Li2GeSe3 (Cm) / r2SCAN / ΔHf -0.78 eV atom⁻¹
CdCu4In (F-43m) / r2SCAN-L (remark: doubtful: it includes the strain energy of another functional's geometry) / ΔHf 0.00 eV atom⁻¹
HfTaNb2W4 (C2/m) / r2SCAN / ΔHf 0.03 eV atom⁻¹
Ta8Ru3In (P4/mmm) / PBEsol / ΔHf -0.11 eV atom⁻¹
Ta4Co3Ni (Amm2) / r2SCAN / ΔHf -0.09 eV atom⁻¹
TaNiGa (F-43m) / rSCAN (remark: doubtful: it includes the strain energy of another functional's geometry) / ΔHf -0.39 eV atom⁻¹
Ga6BN2As5 (Cm) / PBEsol / ΔHf -0.16 eV atom⁻¹
AgCdSeF (P4/nmm) / PBEsol / ΔHf -0.88 eV atom⁻¹
EuPd3In3 (Pmmn) / PBE+U / ΔHf -0.56 eV atom⁻¹
Hg2Zn2SSe3 (R3m) / MS2 (remark: doubtful: it includes the strain energy of another functional's geometry) / ΔHf -0.38 eV atom⁻¹
Bi4As2Te3 (P-3m1) / LDA / ΔHf -0.12 eV atom⁻¹
In3Ga2Sb5 (I-4m2) / r2SCAN / ΔHf -0.22 eV atom⁻¹